formula & case & theory & remark & minimum bond distance r$_{min}$(Zr–O) [Å] & longest Zr–O bond length [Å] & d_Zr-H [Å] & Zr(surface)-Si(adsorbate) bond distance [Å] \\
\hline
bare monoclinic ZrO2(-111) & surface Zr atom (bonded to 6 O and H, and to Si of the adsorbate; 1.3 Å below the adsorbate-free surface's top heavy atom) beside reacted Si2H6 (split into SiH3 (on O) and SiH3 (on Zr)), coverage 0.75 per nm² & r²SCAN+rVV10 & other products may be lower & 2.07 & 2.19 & 2.19 & 3.20 \\